First-principles data

compound & space group & method & result & observed \\
\hline
ilmenite magnesium titanate & - & r2SCAN & formation energy -3.26 eV atom⁻¹ & formation enthalpy = -1572.6 kJ/mol (trigonal, 298 K) \\
Cs$_2$TlScF$_6$ & I4/m & a fit to the RPA's screening (on r2SCAN's bands) & screening wave vector 1.30 Å⁻¹ & - \\
AlGe$_2$As$_3$ & R3m & r2SCAN & formation energy -0.15 eV atom⁻¹ & - \\
Pb$_2$VTcO$_6$ & P4/nbm & r2SCAN+U & formation energy -1.80 eV atom⁻¹ & - \\
Li2RaEuH6 & P4/mmm & r2SCAN & calculated minimum direct band gap 0.15 eV & - \\
AuInSe$_2$ & P$\bar{4}$2$_1$m & r2SCAN+rVV10 & calculated bandgap 1.92 eV & - \\
La$_2$SbAs & R$\bar{3}$m & r2SCAN & theoretical density 6.07 g/cm3; energy relative to competing phases 17 meV per atom; cohesive energy (E$_{coh}$) 4.99 eV atom⁻¹; total density of states (TDOS) at E$_F$ 0.05 per eV per atom & - \\
La2MnO4 & Cmce & r2SCAN & cell volume per atom 14.6 Å³/atom & - \\